DFT results

Sr4Au2Bi5 (P2/m, #10) was studied in r2SCAN+rVV10, where its mean net atomic charge of Sr from Bader analysis equals 1.37 e, its mean net atomic charge of Au from Bader analysis equals -0.91 e and its mean net atomic charge of Bi from Bader analysis equals -0.73 e. Within r2SCAN+U, MnV(P2O7)2 (P1) is found to have a mean net atomic charge of Mn from Bader analysis of 2.01 e, a mean net atomic charge of V from Bader analysis of 2.50 e, a mean net atomic charge of P from Bader analysis of 3.89 e and a mean net atomic charge of O from Bader analysis of -1.43 e. Within r²SCAN, LaAgAs (P6_3/mmc, #194) is found to have a mean net atomic charge of La from Bader analysis of 1.52 e, a mean net atomic charge of Ag from Bader analysis of -0.43 e and a mean net atomic charge of As from Bader analysis of -1.09 e. Sr2AgSn6 (Amm2, #38) was studied in r²SCAN, where its mean net atomic charge of Sr from Bader analysis equals 1.38 e, its mean net atomic charge of Ag from Bader analysis equals -0.62 e and its mean net atomic charge of Sn from Bader analysis equals -0.36 e. Within r2SCAN+rVV10, CH3Cl3Te (P2_1/c, #14) is found to have a mean net atomic charge of C from Bader analysis of -0.39 e, a mean net atomic charge of H from Bader analysis of 0.10 e, a mean net atomic charge of Te from Bader analysis of 1.66 e and a mean net atomic charge of Cl from Bader analysis of -0.52 e. Sr2Ta2O7 (Cmcm) was studied in r²SCAN, where its mean net atomic charge of Sr from Bader analysis equals 1.66 e, its mean net atomic charge of Ta from Bader analysis equals 3.00 e and its mean net atomic charge of O from Bader analysis equals -1.33 e. Within r²SCAN, Rh3CuGa4 (I4/mmm, #139) is found to have a mean net atomic charge of Rh from Bader analysis of -0.69 e, a mean net atomic charge of Cu from Bader analysis of -0.05 e and a mean net atomic charge of Ga from Bader analysis of 0.53 e. Within r2SCAN+rVV10, C6H8N2NiO4S (Cmcm) is found to have a mean net atomic charge of N from Bader analysis of -1.19 e, a mean net atomic charge of H from Bader analysis of 0.26 e, a mean net atomic charge of Ni from Bader analysis of 1.28 e, a mean net atomic charge of C from Bader analysis of 0.10 e, a mean net atomic charge of O from Bader analysis of -1.41 e and a mean net atomic charge of S from Bader analysis of 4.05 e. Within r²SCAN, Cu2PdSe3 (C2/m, #12) is found to have a mean net atomic charge of Cu from Bader analysis of 0.43 e, a mean net atomic charge of Pd from Bader analysis of 0.26 e and a mean net atomic charge of Se from Bader analysis of -0.38 e. Within r²SCAN, MgPt3(SO4)6 (R3) is found to have a mean net atomic charge of Mg from Bader analysis of 1.81 e, a mean net atomic charge of Pt from Bader analysis of 1.63 e, a mean net atomic charge of S from Bader analysis of 4.06 e and a mean net atomic charge of O from Bader analysis of -1.29 e. Within r²SCAN, BaInSn2 (Pnma, #62) is found to have a mean net atomic charge of Ba from Bader analysis of 1.25 e, a mean net atomic charge of In from Bader analysis of -0.13 e and a mean net atomic charge of Sn from Bader analysis of -0.56 e. LaAlO3 (Imma) was studied in r²SCAN, where its mean net atomic charge of La from Bader analysis equals 2.15 e, its mean net atomic charge of Al from Bader analysis equals 2.59 e and its mean net atomic charge of O from Bader analysis equals -1.58 e. BiZnInF6 (P312, #149) was studied in r²SCAN, where its mean net atomic charge of Bi from Bader analysis equals 2.23 e, its mean net atomic charge of Zn from Bader analysis equals 1.51 e, its mean net atomic charge of In from Bader analysis equals 0.98 e and its mean net atomic charge of F from Bader analysis equals -0.79 e. Within r²SCAN, Sc2RuGa (P4/mmm) is found to have a mean net atomic charge of Sc from Bader analysis of 1.49 e, a mean net atomic charge of Ru from Bader analysis of -1.74 e and a mean net atomic charge of Ga from Bader analysis of -1.23 e. Li2O2 (Pnma, #62) was studied in r²SCAN, where its mean net atomic charge of Li from Bader analysis equals 0.89 e and its mean net atomic charge of O from Bader analysis equals -0.89 e. CeMo3(BO3)4 (R32, #155) was studied in r2SCAN+U, where its mean net atomic charge of Ce from Bader analysis equals 2.26 e, its mean net atomic charge of Mo from Bader analysis equals 2.06 e, its mean net atomic charge of B from Bader analysis equals 2.42 e and its mean net atomic charge of O from Bader analysis equals -1.51 e. Within r²SCAN, L21 Rh2MnAl is found to have a mean net atomic charge of Rh from Bader analysis of -1.40 e, a mean net atomic charge of Mn from Bader analysis of 0.86 e and a mean net atomic charge of Al from Bader analysis of 1.93 e. Within r²SCAN, Ca5Al2Sn5 (C2/m, #12) is found to have a mean net atomic charge of Ca from Bader analysis of 1.34 e, a mean net atomic charge of Al from Bader analysis of 0.57 e and a mean net atomic charge of Sn from Bader analysis of -1.56 e. SrCaBiI (R-3m) was studied in r2SCAN+rVV10, where its mean net atomic charge of Sr from Bader analysis equals 1.50 e, its mean net atomic charge of Ca from Bader analysis equals 1.37 e, its mean net atomic charge of Bi from Bader analysis equals -2.06 e and its mean net atomic charge of I from Bader analysis equals -0.81 e. Within r²SCAN, TiV6Cr2 (C2/m, #12) is found to have a mean net atomic charge of Ti from Bader analysis of 0.93 e, a mean net atomic charge of V from Bader analysis of 0.10 e and a mean net atomic charge of Cr from Bader analysis of -0.77 e. Within r²SCAN, Ca2RhAg3 (R-3m, #166) is found to have a mean net atomic charge of Ca from Bader analysis of 1.33 e, a mean net atomic charge of Rh from Bader analysis of -1.05 e and a mean net atomic charge of Ag from Bader analysis of -0.54 e. HfZr3Sb4 (P3m1, #156) was studied in r²SCAN, where its mean net atomic charge of Hf from Bader analysis equals 1.50 e, its mean net atomic charge of Zr from Bader analysis equals 1.46 e and its mean net atomic charge of Sb from Bader analysis equals -1.47 e. Ba4Ti11O26 (P1, #1) was studied in r²SCAN, where its mean net atomic charge of Ba from Bader analysis equals 1.65 e, its mean net atomic charge of Ti from Bader analysis equals 2.31 e and its mean net atomic charge of O from Bader analysis equals -1.23 e. Within r²SCAN, NaVWO6 (Cm, #8) is found to have a mean net atomic charge of Na from Bader analysis of 0.90 e, a mean net atomic charge of V from Bader analysis of 2.29 e, a mean net atomic charge of W from Bader analysis of 3.07 e and a mean net atomic charge of O from Bader analysis of -1.04 e.